DFT results

1. CaInGa in P63mc: r2SCAN meta-GGA cell volume per atom 24.0 Å³/atom
2. nickel platinum silicide (NiPt6Si2) in #12: r2SCAN meta-GGA cell volume per atom 14.2 Å³/atom
3. Ca-La-Au compound Ca5LaAu6 in #65: r2SCAN meta-GGA cell volume per atom 24.0 Å³/atom
4. Hf3Zr3FeGa2 in P-62m: r2SCAN meta-GGA cell volume per atom 19.6 Å³/atom